formula	functional	remark	result
CdBr2 (0001) [4H polytype] on KCl (110)	r2SCAN+rVV10 with HSE06 band edges	-	valence band offset of CdBr2 with respect to KCl -0.74 eV; conduction band offset of CdBr2 with respect to KCl -3.44 eV
SiGe (110) on AlGaAs2 (100) [zincblende (110)]	r2SCAN+rVV10 with dielectric-dependent hybrid r2SCAN band edges	not checked against measurements	valence band offset of SiGe with respect to AlGaAs2 0.71 eV; conduction band offset of SiGe with respect to AlGaAs2 -0.13 eV
BaSiO3 (001) on CrN (100)	r2SCAN+rVV10 with HSE06 band edges	-	valence band offset of BaSiO3 with respect to CrN -3.16 eV; conduction band offset of BaSiO3 with respect to CrN 1.68 eV
hexagonal BN (0001) on Ag2GeS3 (010)	r2SCAN+rVV10 with HSE06 band edges	-	valence band offset of BN with respect to Ag2GeS3 -0.69 eV; conduction band offset of BN with respect to Ag2GeS3 3.20 eV
I-42d ZnSiAs2(110) on P-4m2 Ga2AsP(100) [zincblende (110)]	r2SCAN+rVV10 with HSE06 band edges	not checked against measurements	valence band offset of ZnSiAs2 with respect to Ga2AsP 0.04 eV; conduction band offset of ZnSiAs2 with respect to Ga2AsP -0.02 eV
hexagonal CdSe (0001)A on Ga4GeO8 (20-1)	r2SCAN+rVV10 with HSE06 band edges	-	valence band offset of CdSe with respect to Ga4GeO8 2.58 eV; conduction band offset of CdSe with respect to Ga4GeO8 -0.21 eV
CaS (100) on UO3 (100)	r2SCAN+rVV10 with HSE06 band edges	-	valence band offset of CaS with respect to UO3 0.51 eV; conduction band offset of CaS with respect to UO3 1.57 eV
I-42d AgInS2(103) on I-42d CuAlTe2(103)	r2SCAN+rVV10 with HSE06 band edges	not checked against measurements	valence band offset of AgInS2 with respect to CuAlTe2 -0.81 eV; conduction band offset of AgInS2 with respect to CuAlTe2 -1.46 eV
InPO4 (010) on InGaN2 (110) [wurtzite (10-10)]	r2SCAN+rVV10 with HSE06 band edges	-	valence band offset of InPO4 with respect to InGaN2 -0.95 eV; conduction band offset of InPO4 with respect to InGaN2 1.98 eV
BaS3 (101) on Cs2S3 (110)	r2SCAN+rVV10 with HSE06 band edges	-	valence band offset of BaS3 with respect to Cs2S3 -1.04 eV; conduction band offset of BaS3 with respect to Cs2S3 -1.01 eV
MgGeAs2 (110) on AgAlSe2 (110), fit 2	r2SCAN+rVV10 with dielectric-dependent hybrid r2SCAN band edges	this method missed its lab check	valence band offset of MgGeAs2 with respect to AgAlSe2 0.89 eV; conduction band offset of MgGeAs2 with respect to AgAlSe2 -0.21 eV
AlAs (111)A on AlP (111)B, fit 3	r2SCAN+rVV10	not checked against measurements	valence band offset of AlAs with respect to AlP 0.59 eV; conduction band offset of AlAs with respect to AlP 0.38 eV